SevenNet-0 (machine-learned potential) predicts that Ti2TaRh [Ama2, no. 40] has a lowest ω_opt(Γ) (< 0 if imaginary) of 75.78 cm-1.
PET-OMat-S (machine-learned potential) gives RuRhNiIr [Cmm2] a lowest ω_opt(Γ) (< 0 if imaginary) of -151.3 cm-1.